Simulation summary

1. Sc3As2S (No. 12): r²SCAN ΘD (elastic) 472.0 K
2. MgLa2N2 (No. 139), manganese on the magnesium site (Mn_Mg), sublattice concentration 1/5: GGA-PBEsol density of states within about 0.4 eV of the Fermi energy 0.378 states/eV per atom, spin polarization near the Fermi level -7.84 %, net spin magnetic moment per cell 3.128 μB, largest on-site spin moment 2.806 μB